We ran r2SCAN with hybrid band edges on a-Hf0.6Y0.4O1.8/SiGe3 (remark: a learned potential made the glass; this method failed its lab check) and found that its conduction band offset of Hf0.6Y0.4O1.8 with respect to SiGe3 is 2.504 eV and its valence band offset of SiGe3 with respect to Hf0.6Y0.4O1.8 is 2.902 eV.
When Ti3Cu4 on Ge(001) is calculated with r2SCAN with HSE06 band edges (remark: this method failed its lab check), the Ec − EF at the interface is 0.59 eV and the EF − Ev at the interface is 0.06 eV.
We ran r2SCAN with HSE06 band edges on a ScIn3 contact on Ga2AsP (110) (remark: this method failed its lab check) and found that its Ec − EF at the interface is 1.00 eV and its EF − Ev at the interface is 0.81 eV.
We ran r2SCAN+rVV10 with HSE06 band edges on P213 PdGa(100) on Fd-3m Si(100) (remark: this method failed a lab check: a barrier's change between two metals on one substrate) and found that its Ec − EF at the interface is 0.68 eV and its EF − Ev at the interface is 0.44 eV.
When Pm-3m ErMg(110) on Cmcm InVO4(011) is calculated with r2SCAN+rVV10 with HSE06 band edges (remark: this method failed a lab check: a barrier's change between two metals on one substrate; 4f levels left out), the Ec − EF at the interface is 0.91 eV and the EF − Ev at the interface is 3.74 eV.
When a TaPt3 contact on 4H-SiC (000-1) is calculated with r2SCAN with HSE06 band edges (remark: this method failed its lab check), the Ec − EF at the interface is 1.21 eV and the EF − Ev at the interface is 1.93 eV.
When the cubic ScAl3 (110)/orthorhombic AlInN2 (100) [wurtzite (11-20)] interface is calculated with r2SCAN+rVV10 with HSE06 band edges (remark: this method failed a lab check: a barrier's change between two metals on one substrate), the Ec − EF at the interface is 0.53 eV and the EF − Ev at the interface is 1.98 eV.
We ran r2SCAN+rVV10 with HSE06 band edges on a film of W (110) on LiGaO2 (010) (β-NaFeO2 type) (remark: the interface didn't stay intact) and found that its Ec − EF at the interface is 1.11 eV.
When a TiN (110) contact to ML α-In2Se3 (tetrahedral In down) is calculated with r2SCAN+rVV10 with HSE06 band edges (remark: the sheet didn't stay whole; this method failed a lab check: a barrier's change between two contacts, against spectra), the Ec − EF at the interface is 0.055 eV and the EF − Ev at the interface is 1.483 eV.
We ran r2SCAN with HSE06 band edges on a Nb3In contact on diamond (111) (remark: this method failed its lab check) and found that its Ec − EF at the interface is 4.00 eV and its EF − Ev at the interface is 1.29 eV.
We ran r2SCAN with hybrid band edges on a-Hf0.9Al0.1O1.95/Ge (remark: a learned potential made the glass; this method failed its lab check) and found that its conduction band offset of Hf0.9Al0.1O1.95 with respect to Ge is 2.738 eV and its valence band offset of Ge with respect to Hf0.9Al0.1O1.95 is 2.711 eV.
We ran r2SCAN with HSE06 band edges on MoPt2Si3 on O-terminated diamond(111) (remark: this method failed its lab check) and found that its Ec − EF at the interface is 2.58 eV and its EF − Ev at the interface is 2.71 eV.
We ran r2SCAN+rVV10 with HSE06 band edges on the tetragonal MoSi2 (001)/orthorhombic InGaN2 (010) [wurtzite (10-10)] interface (remark: this method failed a lab check: a barrier's change between two metals on one substrate) and found that its Ec − EF at the interface is -0.29 eV and its EF − Ev at the interface is 1.88 eV.
When Ag(111) on Mg2SiO4(100) (olivine structure) is calculated with r2SCAN+rVV10 with HSE06 band edges, the Ec − EF at the interface is 3.69 eV.
When a film of Au (001) on HfO2 (110) (polar orthorhombic hafnia structure) is calculated with r2SCAN+rVV10 with HSE06 band edges, the Ec − EF at the interface is 3.31 eV. As measured, Au on HfO2 has a Schottky barrier for electrons of 3.7 eV (film, internal photoemission).
We ran r2SCAN with HSE06 band edges on HfNi2Si2 on SiGe(110) (remark: this method failed its lab check) and found that its Ec − EF at the interface is 0.65 eV and its EF − Ev at the interface is 0.39 eV.